Calculated properties

transition-state theory with Eckart tunneling on ωB97M-V//ωB97X-D3(BJ) gives the gas-phase formation of Nb(HCOO)Br$_4$ and HBr from NbBr$_5$ and HCOOH by protonolysis (remark: this method missed its lab check on rates) a common logarithm of the limiting high-pressure reaction probability per collision at 100 °C of -4.7, a common logarithm of the limiting high-pressure reaction probability per collision at 200 °C of -4.7, a common logarithm of the limiting high-pressure reaction probability per collision at 300 °C of -4.7 and a common logarithm of the limiting high-pressure reaction probability per collision at 400 °C of -4.7.

transition-state theory with Eckart tunneling on ωB97M-V//ωB97X-D3(BJ) predicts that the gas-phase silylation Ir(acac)(cod) + SiH4 → Ir(SiH3)(cod) + Hacac (Hacac: acetylacetone (enol), acac: acetylacetonate, cod: 1,5-cyclooctadiene) (remark: not checked against measurements; in ωB97M-V at 300 °C it's limited by the products' separation, so only an upper bound) has a common logarithm of the limiting high-pressure reaction probability per collision at 100 °C of -20.0, a common logarithm of the limiting high-pressure reaction probability per collision at 200 °C of -15.0, a common logarithm of the limiting high-pressure reaction probability per collision at 300 °C of -11.9 and a common logarithm of the limiting high-pressure reaction probability per collision at 400 °C of -10.3.

transition-state theory on rev-vdW-DF2//r²SCAN+rVV10 gives the reaction O-H* + Ru(EtCp)2 → O-Ru(EtCp)* + EtCpH (Ru(EtCp)2 = bis(ethylcyclopentadienyl)ruthenium) at a full inhibitor layer of acetylacetone (enol) (bound by Hacac + OH* → C5H7O2* + H2O; 3.0 per nm²), less one molecule per cell, on hydroxylated m-ZrO$_2$(-111) surface (4.5 bridging OH/nm²) (1.33 nm² supercell, gas pressure 10 Pa) (remark: not checked against measurements; no saddle was found; the products lie above the transition state; the reference layer relaxed to a lower form; with estimated vibrations) a log10 of the reaction probability at 250 °C of -19.4.

transition-state theory on r²SCAN+rVV10 predicts that the reaction O-H* + Hf(NMe2)4 → O-Hf(NMe2)3* + HNMe2 (with further changes of bonds; Hf(NMe2)4 = tetrakis(dimethylamido)hafnium) on a-Si$_2$N$_2$O with mixed termination (1.7 NH$_2$ + 3.4 OH + 3.4 NH per nm²) (1.18 nm² supercell, gas pressure 10 Pa) (remark: this method missed its lab check on sticking probabilities; its edge-sharing tetrahedra may be unusually reactive; one patch of a glass that a learned potential made; the slab has a lower form; with estimated vibrations) has a log10 of the reaction probability at 250 °C of -1.1.

transition-state theory with Eckart tunneling on ωB97M-V//ωB97X-D3(BJ) predicts that the silyl-transfer reaction CrO$_2$Cl$_2$ + SiH$_4$ → CrO$_2$(SiH$_3$)Cl + HCl in the gas phase (remark: not checked against measurements; a lower saddle may exist) has a common logarithm of the limiting high-pressure reaction probability per collision at 100 °C of -25.7, a common logarithm of the limiting high-pressure reaction probability per collision at 200 °C of -21.1, a common logarithm of the limiting high-pressure reaction probability per collision at 300 °C of -18.0 and a common logarithm of the limiting high-pressure reaction probability per collision at 400 °C of -15.9.

transition-state theory with Eckart tunneling on ωB97M-V//ωB97X-D3(BJ) predicts that the silyl-transfer reaction GeCl$_4$ + Si$_2$H$_6$ → GeCl$_3$SiH$_3$ + SiH$_3$Cl in the gas phase (remark: not checked against measurements) has a common logarithm of the limiting high-pressure reaction probability per collision at 100 °C of -35.9, a common logarithm of the limiting high-pressure reaction probability per collision at 200 °C of -29.3, a common logarithm of the limiting high-pressure reaction probability per collision at 300 °C of -25.0 and a common logarithm of the limiting high-pressure reaction probability per collision at 400 °C of -21.9.

transition-state theory with Eckart tunneling on ωB97M-V//ωB97X-D3(BJ) predicts that the gas-phase oxidative addition WCp2 + CH3OH → WH(CH3O)Cp2 (remark: this method missed its lab check on rates; needs a change of spin, so may be far slower; may be far slower at low pressure; strong spin-orbit coupling is left out) has a log10(k$_∞$/k$_{coll}$) at 100 °C on the singlet surface of -9.8, a log10(k$_∞$/k$_{coll}$) at 200 °C on the singlet surface of -9.1, a log10(k$_∞$/k$_{coll}$) at 300 °C on the singlet surface of -8.6 and a log10(k$_∞$/k$_{coll}$) at 400 °C on the singlet surface of -8.2.

transition-state theory with Eckart tunneling on ωB97M-V//ωB97X-D3(BJ) gives the gas-phase protolysis Cu(iPr-amd) + CH3OH → Cu(CH3O) + HiPr-amd (HiPr-amd: N,N'-diisopropylacetamidine, iPr-amd: N,N'-diisopropylacetamidinate) (remark: this method missed its lab check on rates; in ωB97M-V at 300 °C it's limited by the products' separation, so only an upper bound; overstated, as the saddle lies below the reactants; the pair may be trapped as a complex) a common logarithm of the limiting high-pressure reaction probability per collision at 100 °C of -7.7, a common logarithm of the limiting high-pressure reaction probability per collision at 200 °C of -5.9, a common logarithm of the limiting high-pressure reaction probability per collision at 300 °C of -4.8 and a common logarithm of the limiting high-pressure reaction probability per collision at 400 °C of -3.9.

transition-state theory with Eckart tunneling on ωB97M-V//ωB97X-D3(BJ) predicts that the gas-phase reaction HN(CH3)2 + cyclo[OSiH2OSiH2OSiH2OSiH2] → CH3N(CH3)SiH2OSiH2OSiH2OSiH2OH (second reactant: a molecular model of a siloxane ring of four Si; surface modeled: silica) (remark: not checked against measurements) has a common logarithm of the limiting high-pressure reaction probability per collision at 100 °C of -18.3, a common logarithm of the limiting high-pressure reaction probability per collision at 200 °C of -15.7, a common logarithm of the limiting high-pressure reaction probability per collision at 300 °C of -13.9 and a common logarithm of the limiting high-pressure reaction probability per collision at 400 °C of -12.7.

transition-state theory with Eckart tunneling on ωB97M-V//ωB97X-D3(BJ) gives the exchange reaction In(CH$_3$)$_3$(g) + BCl$_3$(g) → In(CH$_3$)$_2$Cl(g) + BCl$_2$CH$_3$(g) (remark: not checked against measurements) a common logarithm of the limiting high-pressure reaction probability per collision at 100 °C of -8.5, a common logarithm of the limiting high-pressure reaction probability per collision at 200 °C of -7.9, a common logarithm of the limiting high-pressure reaction probability per collision at 300 °C of -7.5 and a common logarithm of the limiting high-pressure reaction probability per collision at 400 °C of -7.2.

transition-state theory on r²SCAN+rVV10 gives the reaction [C6H6N]* + Mo(C6H6)2 → [C6H6N]Mo(C6H6)* + C6H6 at a full inhibitor layer of aniline (bound by aniline + OH* → C6H6N* + H2O; 4.5 per nm²), less one molecule per cell, on amorphous Al2O3 with 7.2 OH per nm² (1.11 nm² cell, gas at 10 Pa) (remark: not checked against measurements; a structure isn't fully relaxed; from a constrained structure, not a true saddle; one patch of a glass that a learned potential made; the slab has a lower form; the true top may be higher; with estimated vibrations) a log10 of the reaction probability at 250 °C of -22.1.

transition-state theory on rev-vdW-DF2//r²SCAN+rVV10 gives the reaction Hf(NO3)4 → HfN4O12* (with its ring open) at a full inhibitor layer of butanethiol (bound by BuSH → C4H9* + S* + ½ H2; 2.7 per nm²), less one molecule per cell, on pristine W(110) (1.48 nm² supercell, gas pressure 10 Pa) (remark: not checked against measurements; a higher saddle may lie on the way; an upper limit; with estimated vibrations) a log10 of the reaction probability at 250 °C of 0.0.

transition-state theory on r²SCAN+rVV10 gives the reaction [C5H7O2]* + Mo(C6H6)2 → [C5H7O2]Mo(C6H6)* + C6H6 at a full inhibitor layer of acetylacetone (enol) (bound by Hacac + NH2* → C5H7O2* + NH3; 3.4 per nm²) on amorphous Si3N4 with 4.3 NH2 and 4.3 NH per nm² (1.16 nm² cell, gas at 10 Pa) (remark: not checked against measurements; a structure isn't fully relaxed; from a constrained structure, not a true saddle; its edge-sharing tetrahedra may be unusually reactive; one patch of a glass that a learned potential made; the slab has a lower form; the top may be a constrained point on the way into the layer; with estimated vibrations) a log10 of the reaction probability at 250 °C of -15.7.

transition-state theory on r²SCAN+rVV10 gives the reaction O-H* + Hf(NEtMe)4 → O-Hf(NEtMe)3* + HNEtMe (Hf(NEtMe)4 = tetrakis(ethylmethylamido)hafnium) on methylated amorphous SiO2 (a model of SiOCH), with 2.8 Si-CH3 and 1.4 OH per nm² (1.45 nm² cell, gas at 10 Pa) (remark: this method missed its lab check on sticking probabilities; an upper limit; no saddle was found; one patch of a glass that a learned potential made; the slab may have a lower form) a log10 of the reaction probability at 250 °C of 0.0.

transition-state theory with Eckart tunneling on ωB97M-V//ωB97X-D3(BJ) predicts that the gas-phase protolysis Cu(acac)2 + HCOOH → Cu(HCOO)(acac) + Hacac (Hacac: acetylacetone (enol), acac: acetylacetonate) (remark: this method missed its lab check on rates; overstated, as the saddle lies below the reactants) has a common logarithm of the limiting high-pressure reaction probability per collision at 100 °C of -5.2, a common logarithm of the limiting high-pressure reaction probability per collision at 200 °C of -5.2, a common logarithm of the limiting high-pressure reaction probability per collision at 300 °C of -5.3 and a common logarithm of the limiting high-pressure reaction probability per collision at 400 °C of -5.3.

transition-state theory with Eckart tunneling on ωB97M-V//ωB97X-D3(BJ) predicts that the bimolecular gas-phase addition step H$_2$ + MoO$_2$I$_2$ → Mo(OH)$_2$I$_2$ (remark: not checked against measurements; needs a change of spin, so may be far slower; may be far slower at low pressure; a path in another spin may be far faster) has a log10(k$_∞$/k$_{coll}$) at 100 °C on the singlet surface of -31.8, a log10(k$_∞$/k$_{coll}$) at 200 °C on the singlet surface of -27.1, a log10(k$_∞$/k$_{coll}$) at 300 °C on the singlet surface of -23.3 and a log10(k$_∞$/k$_{coll}$) at 400 °C on the singlet surface of -20.6.

transition-state theory on r²SCAN+rVV10 predicts that the reaction MoO2Cl2 → MoO2Cl* + Cl* at a full inhibitor layer of (dimethylamino)trimethylsilane (bound by SiMe3(NMe2) → SiC5H14N* + ½ H2; 1.9 per nm²), less one molecule per cell, on bare Ru(0001) (1.57 nm² cell, gas at 10 Pa) (remark: not checked against measurements; an upper limit; with estimated vibrations) has a log10 of the reaction probability at 400 °C of 0.0.

transition-state theory on rev-vdW-DF2//r²SCAN+rVV10 gives the reaction Mo(C6H6)2 → C12H11Mo* + H* (by C-H scission) on bare C54 TiSi$_2$(001) surface (1.57 nm² supercell, gas pressure 10 Pa) (remark: this method missed its lab check on sticking probabilities; a lower, reacted state exists; a structure isn't fully relaxed; the saddle may be that of another motion; the slab has a lower form) a log10 of the reaction probability at 250 °C of -9.5.

transition-state theory with Eckart tunneling on ωB97M-V//ωB97X-D3(BJ) gives the gas-phase reaction Ti(N(CH3)2)4 + cyclo[NHSiH2NHSiH2] → Ti(cyclo[NSiH2NHSiH2])(N(CH3)2)3 + HN(CH3)2 (second reactant: a molecular model of a silazane ring of two Si; surface modeled: silicon nitride) (remark: not checked against measurements; a structure keeps a stray imaginary mode) a common logarithm of the limiting high-pressure reaction probability per collision at 100 °C of -11.3, a common logarithm of the limiting high-pressure reaction probability per collision at 200 °C of -10.3, a common logarithm of the limiting high-pressure reaction probability per collision at 300 °C of -9.7 and a common logarithm of the limiting high-pressure reaction probability per collision at 400 °C of -9.2.

transition-state theory with Eckart tunneling on ωB97M-V//ωB97X-D3(BJ) predicts that the exchange reaction SiHCl$_3$(g) + SiH$_2$I$_2$(g) → SiCl$_3$I(g) + SiH$_3$I(g) (remark: not checked against measurements) has a common logarithm of the limiting high-pressure reaction probability per collision at 100 °C of -33.5, a common logarithm of the limiting high-pressure reaction probability per collision at 200 °C of -27.6, a common logarithm of the limiting high-pressure reaction probability per collision at 300 °C of -23.7 and a common logarithm of the limiting high-pressure reaction probability per collision at 400 °C of -20.9.

transition-state theory with Eckart tunneling on ωB97M-V//ωB97X-D3(BJ) predicts that the gas-phase reaction Al(CH3CH(CH3)O)(CH3)2 + HOSiH2OSiH2OH → Al(OSiH2OSiH2OH)(CH3CH(CH3)O)(CH3) + CH4 (path: direct proton transfer from the second OH; second reactant: a molecular model of a pair of neighbouring silanols; surface modeled: silica) (remark: not checked against measurements; overstated, as the saddle lies below the reactants) has a common logarithm of the limiting high-pressure reaction probability per collision at 100 °C of -2.0, a common logarithm of the limiting high-pressure reaction probability per collision at 200 °C of -3.3, a common logarithm of the limiting high-pressure reaction probability per collision at 300 °C of -4.2 and a common logarithm of the limiting high-pressure reaction probability per collision at 400 °C of -4.8.

transition-state theory with Eckart tunneling on ωB97M-V//ωB97X-D3(BJ) gives the gas-phase reaction HfCp2Cl2 + Si(NH2)3 → HfCp2Cl + SiCl(NH2)3 (second reactant: a molecular model of a K centre, which is a threefold Si with an unpaired electron; surface modeled: silicon nitride) (remark: not checked against measurements; a far lower saddle may exist; another path may be far faster; strong spin-orbit coupling is left out) a common logarithm of the limiting high-pressure reaction probability per collision at 100 °C of -8.7, a common logarithm of the limiting high-pressure reaction probability per collision at 200 °C of -8.2, a common logarithm of the limiting high-pressure reaction probability per collision at 300 °C of -7.9 and a common logarithm of the limiting high-pressure reaction probability per collision at 400 °C of -7.7.

transition-state theory with Eckart tunneling on ωB97M-V//ωB97X-D3(BJ) gives the exchange reaction GeCl$_4$(g) + SiH$_2$I$_2$(g) → GeCl$_3$I(g) + SiH$_2$ClI(g) (remark: not checked against measurements) a common logarithm of the limiting high-pressure reaction probability per collision at 100 °C of -26.3, a common logarithm of the limiting high-pressure reaction probability per collision at 200 °C of -21.9, a common logarithm of the limiting high-pressure reaction probability per collision at 300 °C of -19.0 and a common logarithm of the limiting high-pressure reaction probability per collision at 400 °C of -17.0.

transition-state theory with Eckart tunneling on ωB97M-V//ωB97X-D3(BJ) predicts that the gas-phase protolysis SiCl(CH3)3 + CH3OH → SiCl(CH3)2(OCH3) + CH4 (remark: this method missed its lab check on rates) has a common logarithm of the limiting high-pressure reaction probability per collision at 100 °C of -26.8, a common logarithm of the limiting high-pressure reaction probability per collision at 200 °C of -22.3, a common logarithm of the limiting high-pressure reaction probability per collision at 300 °C of -19.4 and a common logarithm of the limiting high-pressure reaction probability per collision at 400 °C of -17.3.

transition-state theory on optB88-vdW//r²SCAN+rVV10 predicts that the reaction MoO2Br2 → MoBr* + O* + O* + Br* (in which further bonds part too) on pristine Mo(110) (1.12 nm² supercell, gas pressure 10 Pa) (remark: r2SCAN+rVV10 missed its lab check on sticking probabilities; an upper limit; no saddle was found) has a log10 of the reaction probability at 250 °C of 0.0.

transition-state theory on optB88-vdW//r²SCAN+rVV10 gives the reaction Mo(PhEt)2 → C16H19Mo* + H* (by C-H scission, on the surface's metal atoms; Mo(PhEt)2 = bis(ethylbenzene)molybdenum) at a full inhibitor layer of pyridine (bound by pyridine → C5H4N* + ½ H2; 4.5 per nm²) on clean (100)-oriented TiN surface (1.78 nm² supercell, gas pressure 10 Pa) (remark: not checked against measurements; a structure isn't fully relaxed; its electronic state is in doubt; other bonds change too; the inhibitors move aside, over an unknown barrier; with estimated vibrations) a log10 of the reaction probability at 250 °C of -22.3.

transition-state theory with Eckart tunneling on ωB97M-V//ωB97X-D3(BJ) predicts that the gas-phase abstraction Zn(C2H5)2 + H → Zn(C2H4)(C2H5) + H2 has a common logarithm of the limiting high-pressure reaction probability per collision at 100 °C of -5.2, a common logarithm of the limiting high-pressure reaction probability per collision at 200 °C of -4.6, a common logarithm of the limiting high-pressure reaction probability per collision at 300 °C of -4.1 and a common logarithm of the limiting high-pressure reaction probability per collision at 400 °C of -3.8.

transition-state theory with Eckart tunneling on ωB97M-V//ωB97X-D3(BJ) gives the gas-phase oxygen transfer MoOCl4 + CO → MoCl4 + CO2 (remark: this method missed its lab check on rates; needs a change of spin, so may be far slower; a far lower saddle may exist) a log10(k$_∞$/k$_{coll}$) at 100 °C on the singlet surface of -27.8, a log10(k$_∞$/k$_{coll}$) at 200 °C on the singlet surface of -22.9, a log10(k$_∞$/k$_{coll}$) at 300 °C on the singlet surface of -19.7 and a log10(k$_∞$/k$_{coll}$) at 400 °C on the singlet surface of -17.4.

transition-state theory with Eckart tunneling on ωB97M-V//ωB97X-D3(BJ) gives the oxidative addition RhCl(PF3)(g) + N2H4(g) → Rh(NH2)2Cl(PF3)(g) (remark: this method missed its lab check on rates; needs a change of spin, so may be far slower; may be far slower at low pressure; a path in another spin may be far faster) a decadic logarithm of the limiting high-pressure reaction probability per collision for the S = 1 pathway at 100 °C of -13.6, a decadic logarithm of the limiting high-pressure reaction probability per collision for the S = 1 pathway at 200 °C of -11.8, a decadic logarithm of the limiting high-pressure reaction probability per collision for the S = 1 pathway at 300 °C of -10.6 and a decadic logarithm of the limiting high-pressure reaction probability per collision for the S = 1 pathway at 400 °C of -9.7.

transition-state theory with Eckart tunneling on ωB97M-V//ωB97X-D3(BJ) predicts that the gas-phase oxygen transfer Ru(dmbd)(CO)2 + N2O → RuO(dmbd)(CO)2 + N2 (dmbd: 2,3-dimethylbutadiene) (remark: this method missed its lab check on rates; spin-contaminated; part of the path wasn't followed, so the barrier may be higher) has a common logarithm of the limiting high-pressure reaction probability per collision at 100 °C of -17.6, a common logarithm of the limiting high-pressure reaction probability per collision at 200 °C of -14.8, a common logarithm of the limiting high-pressure reaction probability per collision at 300 °C of -13.0 and a common logarithm of the limiting high-pressure reaction probability per collision at 400 °C of -11.7.

transition-state theory with Eckart tunneling on ωB97M-V//ωB97X-D3(BJ) predicts that the gas-phase reaction Si(CH3)3(NHSi(CH3)3) + Si(OH)(NH2)3 → Si(CH3)3(OSi(NH2)3) + Si(CH3)3(NH2) (second reactant: a molecular model of a silanol on nitride; surface modeled: silicon nitride) (remark: not checked against measurements) has a common logarithm of the limiting high-pressure reaction probability per collision at 100 °C of -20.1, a common logarithm of the limiting high-pressure reaction probability per collision at 200 °C of -17.6, a common logarithm of the limiting high-pressure reaction probability per collision at 300 °C of -16.0 and a common logarithm of the limiting high-pressure reaction probability per collision at 400 °C of -14.8.

transition-state theory with Eckart tunneling on ωB97M-V//ωB97X-D3(BJ) gives the reaction AlCl3(g) + Si2H6(g) → Al(SiH3)Cl2(g) + SiH3Cl(g) (remark: not checked against measurements; part of the path wasn't followed, so the barrier may be higher) a common logarithm of the limiting high-pressure reaction probability per collision at 100 °C of -20.9, a common logarithm of the limiting high-pressure reaction probability per collision at 200 °C of -17.6, a common logarithm of the limiting high-pressure reaction probability per collision at 300 °C of -15.3 and a common logarithm of the limiting high-pressure reaction probability per collision at 400 °C of -13.8.